First-principles data

LDA run on PdAl2 (Fm-3m) finished: electronic density of states near the Fermi level (within about 0.4 eV) = 0.398 states/eV per atom
GGA-PBEsol run on In5Ga2Sb7 (R3m) finished: electronic density of states near the Fermi level (within about 0.4 eV) = 0.069 states/eV per atom, G_VRH = 22.20 GPa, E_VRH = 57.14 GPa, elastic modulus C11 = 77.30 GPa, elastic modulus C12 = 29.85 GPa, elastic modulus C13 = 25.53 GPa